Calculated properties

Task: estimate the DD-RSH-CAM result for Cs2TeCl4I2 in I4/mmm (at 1.5 GPa).
Answer: calculated minimum vertical band gap 3.003 eV

Task: estimate the LDA result for GaMgS4Sc in Imma, no. 74 (remark: doubtful: the gap is so narrow that the bands may be inverted).
Answer: effective mass of electrons 0.16 m0

Q: What does GGA-PBEsol give for AlCo7 in Fm-3m, no. 225 (+1.5% strain applied along the [001] axis)?
A: The net magnetization is 1.21 μB/atom.

Q: What does GGA-PBEsol give for TaIr in Pnma?
A: The Debye temperature derived from elastic moduli is 295.1 K.

Q: What does MACE-MPA-0 (machine-learned potential) give for HfTa3Nb2C6 in P3m1?
A: The formation energy per atom is -0.69 eV atom⁻¹.

Task: estimate the r²SCAN result for L21 AlCo2Ta (-1.5% strain applied along the [110] axis).
Answer: ρ 10.50 g/cm^3, average nearest-neighbor distance ⟨d_NN⟩ 2.543 Å, shortest bond length from Co to its first coordination sphere 2.542 Å, longest Co bond length in the first coordination shell 2.574 Å and average strain perpendicular to the loading direction 0.401 %

Task: estimate the LDA result for Ti3Pt in Pm-3n (+1% biaxial strain in the (111) plane).
Answer: DOS within ~0.2 eV of E_F 1.194 states/eV per atom, strain energy per atom 1.942 meV/atom and half-trace of the in-plane stress tensor (compression negative) 2.235 GPa

Task: estimate the HSE06 result for Li7O6Ta in R3, no. 146.
Answer: calculated minimum vertical band gap 6.337 eV

Task: estimate the r²SCAN result for AlSeZr in P4/nmm, no. 129 (lattice parameters set to ZrGaSe values).
Answer: DOS within ~0.2 eV of E_F 0.459 states/eV per atom

Task: estimate the r²SCAN result for NaBa4AuC2O10 in I-42m (at 12 GPa).
Answer: calculated E_gap 3.14 eV

Task: estimate the r²SCAN result for AlBGa2P4 in R3m, no. 160 (-2.25% biaxial strain in (11-20), no Poisson relaxation).
Answer: lowest zone-center optical phonon frequency (negative if imaginary) 70.75 1/cm

Task: estimate the RS-DDH+SOC result for Pt2S6Sn in C2/m, no. 12.
Answer: calculated minimum vertical band gap 2.152 eV

Q: What does r2SCAN+SOC give for LiCu2BiS4 in I-42m (-0.75% biaxial strain in the (001) plane)?
A: The volume is 20.8 Å^3/atom.

Q: What does MS-B86bl give for Pb2CuS3 in Immm?
A: The calculated E_gap is 0.00 eV.

Q: What does HSE06 give for chalcopyrite AlAs2Ga?
A: The calculated minimum vertical band gap is 2.107 eV.

Q: What does WC give for O4SiTi in Cmmm, no. 65 (+1.5% shear, axes [010] and [001])?
A: The calculated minimum vertical band gap is 1.023 eV.